DFT results

When WRu2Os (Pmmn) is calculated with DFT-r2SCAN, the computed band gap is 0.00 eV.
We ran r2SCAN+U on CoMnO2 (R-3m) and found that its computed band gap is 2.22 eV.
When CaSb2O4 (C2/m) is calculated with DFT-HSE06, the computed band gap is 3.74 eV.
We ran r2SCANh on Be15Sn2Ge15N32 (P1) and found that its computed band gap is 1.76 eV.
When CdIn2SiP4 (I-42m) is calculated with r2SCAN+rVV10, the computed band gap is 1.74 eV.
When B7AsO12 (P21/c) is calculated with DFT-HSE06, the computed band gap is 6.71 eV.
When Ba2SnB6S12 (R-3) is calculated with DFT-HSE06, the computed band gap is 2.34 eV.
We ran DFT-PBEsol on TiNi6Pt4ZnAl8 (I4/mmm) and found that its computed band gap is 0.00 eV.
We ran DFT-HSE06 on TlVO3 (Pbcm) and found that its computed band gap is 3.89 eV.
We ran HSE06+D3 on RbNaLiCuTe2 (P3m1) and found that its computed band gap is 2.21 eV.
We ran DFT-r2SCAN on Ta2WC2 (Immm) and found that its computed band gap is 0.00 eV.
When Nd2Be2O5 (C2/c) is calculated with DFT-HSE06 (remark: 4f levels left out), the computed band gap is 5.66 eV.
When Cs5LaBi4Te10 (Cmcm) is calculated with DFT-HSE06, the computed band gap is 2.05 eV.
When Nd2GeO4 (C2/m) is calculated with DFT-HSE06 (remark: 4f levels left out), the computed band gap is 2.02 eV.
When Ba2PtO3 (Immm) is calculated with G0W0 with spin-orbit coupling, the computed band gap is 1.92 eV.
When MgIn2S4 (Imma) is calculated with an optimally tuned hybrid with spin-orbit coupling, the computed band gap is 2.51 eV.
We ran DFT-HSE06 on RbSnGeSiP3 (I4/m) and found that its computed band gap is 1.80 eV.
We ran DFT-r2SCAN on CaY7Ag2GeSi6As3 (R3m) and found that its computed band gap is 0.00 eV.
When Li4MgO3 (P2/c) is calculated with DFT-HSE06, the computed band gap is 6.06 eV.
We ran DFT-HSE06 on BaO (P63/mmc) and found that its computed band gap is 3.82 eV. When BaO (rocksalt, Fm-3m) is measured, the band gap is 4.0 eV.
When Ca2Si5N8 (P21) is calculated with DFT-HSE06, the computed band gap is 4.57 eV. Experiment gives Ca2Si5N8 (monoclinic, Cc) an optical gap of 4.44 eV.
We ran DFT-HSE06 on LiAuO2 (C2/m) and found that its computed band gap is 2.99 eV.
We ran DD-RSH-CAM with spin-orbit coupling on Bi2Zn3S6 (I-43m) and found that its computed band gap is 3.46 eV.
We ran r2SCAN+rVV10 on Ca2ZnSb2 (I-42d) and found that its computed band gap is 0.27 eV.